Q: What does r2SCAN+rVV10 give for As1 P2 Sr4 (I-42d, No. 122)?
A: The magnitude of e²qQ/h at the As site is 26.3 MHz, the highest zero-field quadrupole resonance frequency of the As nuclei is 13.2 MHz, the zz component of the P electric-field-gradient tensor in its principal axis system is 1.67 ×10²¹ V/m² and the electric field gradient asymmetry η at the phosphorus nucleus is 0.73.

Q: What does r2SCAN give for In1 Nb2 Ti3 (P4/mmm, No. 123)?
A: The magnitude of e²qQ/h at the In site is 165 MHz and the highest zero-field quadrupole resonance frequency of the In nuclei is 27.5 MHz.

Q: What does r2SCAN+rVV10 give for Bi2 Li2 Na1 Pu1 (P-3m1, No. 164)?
A: The magnitude of e²qQ/h at the Li site is 0.042 MHz, the highest zero-field quadrupole resonance frequency of the Li nuclei is 0.021 MHz, the zz component of the Bi electric-field-gradient tensor in its principal axis system is 11.2 ×10²¹ V/m², the electric field gradient asymmetry η at the bismuth nucleus is 0.09, the magnitude of e²qQ/h at the Bi site is 115 MHz and the highest zero-field quadrupole resonance frequency of the Bi nuclei is 19.1 MHz.

Task: estimate the r2SCAN result for Ca3AuGa3Ge2 (P-62m).
Answer: magnitude of e²qQ/h at the Ga site 19.0 MHz, highest zero-field quadrupole resonance frequency of the Ga nuclei 9.54 MHz, zz component of the Ge electric-field-gradient tensor in its principal axis system -15.8 ×10²¹ V/m², electric field gradient asymmetry η at the germanium nucleus 0.00, magnitude of e²qQ/h at the Ge site 74.7 MHz and highest zero-field quadrupole resonance frequency of the Ge nuclei 12.4 MHz

Q: What does r2SCAN+U give for CsLuNiO3 (Cmcm)?
A: The magnitude of e²qQ/h at the Lu site is 1613 MHz, the highest zero-field quadrupole resonance frequency of the Lu nuclei is 325 MHz, the zz component of the Ni electric-field-gradient tensor in its principal axis system is -15.2 ×10²¹ V/m², the electric field gradient asymmetry η at the nickel nucleus is 0.21, the magnitude of e²qQ/h at the Ni site is 59.4 MHz and the highest zero-field quadrupole resonance frequency of the Ni nuclei is 29.9 MHz.

Q: What does r2SCAN give for WFeAl (I4mm)?
A: The magnitude of e²qQ/h at the Al site is 2.63 MHz and the highest zero-field quadrupole resonance frequency of the Al nuclei is 0.788 MHz.

Task: estimate the r2SCAN result for O2 Rb1 Sb1 (C2/c, No. 15).
Answer: magnitude of e²qQ/h at the Sb site 502 MHz, highest zero-field quadrupole resonance frequency of the Sb nuclei 142 MHz, zz component of the O electric-field-gradient tensor in its principal axis system 7.93 ×10²¹ V/m², electric field gradient asymmetry η at the oxygen nucleus 0.39, magnitude of e²qQ/h at the O site 4.91 MHz and highest zero-field quadrupole resonance frequency of the O nuclei 1.43 MHz

Q: What does r2SCAN give for Be1 Se2 Zn1 (P3m1, No. 156)?
A: The magnitude of e²qQ/h at the Be site is 0.070 MHz and the highest zero-field quadrupole resonance frequency of the Be nuclei is 0.035 MHz.

Q: What does r2SCAN give for CaAu8Zn4 (I4/mmm)?
A: The magnitude of e²qQ/h at the Zn site is 9.67 MHz and the highest zero-field quadrupole resonance frequency of the Zn nuclei is 2.75 MHz.

Task: estimate the r2SCAN result for As3 Ca2 Ge1 Rh4 (P-4m2, No. 115).
Answer: magnitude of e²qQ/h at the Ge site 48.7 MHz and highest zero-field quadrupole resonance frequency of the Ge nuclei 8.11 MHz

Task: estimate the r2SCAN+rVV10 result for Ba4 Bi1 N1 Sb1 (I4mm, No. 107).
Answer: magnitude of e²qQ/h at the Sb site 58.9 MHz, highest zero-field quadrupole resonance frequency of the Sb nuclei 17.7 MHz, zz component of the N electric-field-gradient tensor in its principal axis system -0.64 ×10²¹ V/m², electric field gradient asymmetry η at the nitrogen nucleus 0.00, magnitude of e²qQ/h at the N site 0.314 MHz and highest zero-field quadrupole resonance frequency of the N nuclei 0.235 MHz

Task: estimate the r2SCAN result for CuMnPtS4 (Imma).
Answer: magnitude of e²qQ/h at the Mn site 10.6 MHz and highest zero-field quadrupole resonance frequency of the Mn nuclei 2.99 MHz

Q: What does r2SCAN give for Al2 Au3 La1 (Cmcm, No. 63)?
A: The magnitude of e²qQ/h at the Al site is 5.49 MHz and the highest zero-field quadrupole resonance frequency of the Al nuclei is 1.55 MHz.

Task: estimate the r2SCAN result for LiSr2CuP2 (P-6m2).
Answer: magnitude of e²qQ/h at the Sr site 17.9 MHz, highest zero-field quadrupole resonance frequency of the Sr nuclei 2.98 MHz, zz component of the Cu electric-field-gradient tensor in its principal axis system 10.5 ×10²¹ V/m², electric field gradient asymmetry η at the copper nucleus 0.00, magnitude of e²qQ/h at the Cu site 55.9 MHz and highest zero-field quadrupole resonance frequency of the Cu nuclei 28.0 MHz

Q: What does r2SCAN give for Al2 Ga1 Ni5 (I4/mmm, No. 139)?
A: The magnitude of e²qQ/h at the Al site is 0.227 MHz and the highest zero-field quadrupole resonance frequency of the Al nuclei is 0.068 MHz.

Q: What does r2SCAN give for Cs4 O6 Rb1 Re1 (C2/m, No. 12)?
A: The magnitude of e²qQ/h at the Re site is 106 MHz and the highest zero-field quadrupole resonance frequency of the Re nuclei is 28.8 MHz.

Q: What does r2SCAN give for indium vanadate (InVO4) (C2/m, No. 12)?
A: The magnitude of e²qQ/h at the V site is 4.29 MHz and the highest zero-field quadrupole resonance frequency of the V nuclei is 0.875 MHz.

Q: What does r2SCAN give for LaSc2Mg3 (P4/mmm)?
A: The magnitude of e²qQ/h at the Sc site is 3.75 MHz and the highest zero-field quadrupole resonance frequency of the Sc nuclei is 0.805 MHz.

Q: What does r2SCAN give for Al1 V6 Zn1 (Amm2, No. 38)?
A: The magnitude of e²qQ/h at the Al site is 1.20 MHz and the highest zero-field quadrupole resonance frequency of the Al nuclei is 0.358 MHz.

Q: What does r2SCAN give for Ca2PdPt4Si3 (P-4m2)?
A: The magnitude of e²qQ/h at the Pd site is 49.5 MHz and the highest zero-field quadrupole resonance frequency of the Pd nuclei is 14.8 MHz.

Q: What does r2SCAN give for Al2 Nb1 Pd1 (P4/mmm, No. 123)?
A: The magnitude of e²qQ/h at the Pd site is 88.8 MHz, the highest zero-field quadrupole resonance frequency of the Pd nuclei is 26.6 MHz, the zz component of the Al electric-field-gradient tensor in its principal axis system is -1.03 ×10²¹ V/m², the electric field gradient asymmetry η at the aluminum nucleus is 0.00, the magnitude of e²qQ/h at the Al site is 3.65 MHz and the highest zero-field quadrupole resonance frequency of the Al nuclei is 1.09 MHz.

Q: What does r2SCAN give for rhombohedral BaTiO3 (R3m)?
A: The magnitude of e²qQ/h at the Ti site is 7.96 MHz, the highest zero-field quadrupole resonance frequency of the Ti nuclei is 1.71 MHz, the zz component of the O electric-field-gradient tensor in its principal axis system is 2.50 ×10²¹ V/m², the electric field gradient asymmetry η at the oxygen nucleus is 0.05, the magnitude of e²qQ/h at the O site is 1.55 MHz and the highest zero-field quadrupole resonance frequency of the O nuclei is 0.463 MHz.

Q: What does r2SCAN give for ZrTiPd2 (P21/m)?
A: The magnitude of e²qQ/h at the Ti site is 7.23 MHz and the highest zero-field quadrupole resonance frequency of the Ti nuclei is 1.49 MHz.

Task: estimate the r2SCAN result for SrPd4SbP2 (P4/mmm).
Answer: magnitude of e²qQ/h at the Sb site 90.5 MHz, highest zero-field quadrupole resonance frequency of the Sb nuclei 27.1 MHz, zz component of the P electric-field-gradient tensor in its principal axis system 5.46 ×10²¹ V/m² and electric field gradient asymmetry η at the phosphorus nucleus 0.00

Q: What does r2SCAN give for TiTa2Ru (I4/mmm)?
A: The magnitude of e²qQ/h at the Ru site is 49.2 MHz and the highest zero-field quadrupole resonance frequency of the Ru nuclei is 14.8 MHz.

Task: estimate the r2SCAN result for Al2 In1 Ir2 Ni1 Ti3 (Amm2, No. 38).
Answer: magnitude of e²qQ/h at the In site 171 MHz, highest zero-field quadrupole resonance frequency of the In nuclei 28.2 MHz, zz component of the Al electric-field-gradient tensor in its principal axis system 1.39 ×10²¹ V/m², electric field gradient asymmetry η at the aluminum nucleus 0.38, magnitude of e²qQ/h at the Al site 4.93 MHz and highest zero-field quadrupole resonance frequency of the Al nuclei 1.44 MHz

Q: What does r2SCAN give for Ca1 N2 Zn2 (P-3m1, No. 164)?
A: The magnitude of e²qQ/h at the Zn site is 13.7 MHz, the highest zero-field quadrupole resonance frequency of the Zn nuclei is 4.10 MHz, the zz component of the N electric-field-gradient tensor in its principal axis system is -0.048 ×10²¹ V/m², the electric field gradient asymmetry η at the nitrogen nucleus is 0.00, the magnitude of e²qQ/h at the N site is 0.024 MHz and the highest zero-field quadrupole resonance frequency of the N nuclei is 0.018 MHz.

Q: What does r2SCAN give for Ba1 Be1 N3 U1 (P21/m, No. 11)?
A: The magnitude of e²qQ/h at the Be site is 0.774 MHz and the highest zero-field quadrupole resonance frequency of the Be nuclei is 0.387 MHz.

Task: estimate the r2SCAN result for K2NiF4-type calcium orthogermanate (I4/mmm, No. 139).
Answer: magnitude of e²qQ/h at the Ge site 24.5 MHz and highest zero-field quadrupole resonance frequency of the Ge nuclei 4.08 MHz

Q: What does r2SCAN give for orthorhombic CaNbO3?
A: The magnitude of e²qQ/h at the Nb site is 20.9 MHz and the highest zero-field quadrupole resonance frequency of the Nb nuclei is 3.47 MHz.

Q: What does r2SCAN+rVV10 give for I4 K1 Sc1 (C2/c, No. 15)?
A: The magnitude of e²qQ/h at the Sc site is 5.17 MHz and the highest zero-field quadrupole resonance frequency of the Sc nuclei is 1.09 MHz.

Q: What does r2SCAN give for Au6 Ba2 Ge1 (P-3m1, No. 164)?
A: The magnitude of e²qQ/h at the Ge site is 15.9 MHz and the highest zero-field quadrupole resonance frequency of the Ge nuclei is 2.65 MHz.